{"compound": "NaIrSe2", "space_group": "R3m", "method": "PBEsol", "hole mass (harmonic mean over directions) [m_e]": 0.979, "shear modulus (Hill average) [GPa]": 22.42, "Young's modulus (Hill average) [GPa]": 60.09, "elastic constant C11 [GPa]": 139.2, "elastic constant C12 [GPa]": 49.95}
{"compound": "CdGeLi2Se2Te2", "space_group": "No. 5", "method": "LDA", "hole mass (harmonic mean over directions) [m_e]": 0.453}
{"compound": "K3O9PTa2", "space_group": "No. 164", "method": "MVS", "remark": "doubtful", "hole mass (harmonic mean over directions) [m_e]": 1.346}
{"compound": "ordered AlP0.75As0.25", "space_group": "No. 121", "method": "HLE16", "hole mass (harmonic mean over directions) [m_e]": 0.388}
{"compound": "AlVO4 (aluminum vanadate)", "space_group": "No. 216", "method": "BLYP+U", "remark": "doubtful", "hole mass (harmonic mean over directions) [m_e]": 1.862}
{"compound": "ordered AlAs0.2Sb0.8", "space_group": "No. 160", "method": "PBEsol", "hole mass (harmonic mean over directions) [m_e]": 0.182, "shear modulus (Hill average) [GPa]": 30.12, "Young's modulus (Hill average) [GPa]": 76.69, "elastic constant C11 [GPa]": 101.2, "elastic constant C12 [GPa]": 35.72}
{"compound": "O6SSrW", "space_group": "No. 143", "method": "PBEsol", "hole mass (harmonic mean over directions) [m_e]": 7.026, "shear modulus (Hill average) [GPa]": 20.19, "Young's modulus (Hill average) [GPa]": 53.31, "elastic constant C11 [GPa]": 88.57, "elastic constant C12 [GPa]": 54.40}
{"compound": "ordered Cs0.25Rb0.25K0.5O", "space_group": "No. 5", "method": "PBEsol", "remark": "doubtful", "hole mass (harmonic mean over directions) [m_e]": 6.668}